DFT results

According to r²SCAN, scandium incorporated on the zirconium sublattice (Sc(Zr)) in ordered Hf₀.₇₅Zr₀.₂₅O₂ in I4̄2m, tetragonal (site fraction 1/5) has a lattice constant a of 5.074 Å, a lattice constant c of 10.38 Å, a mean distance from the doped site to its 4 nearest neighbours of 2.084 Å and a change in volume per atom of -0.038 %.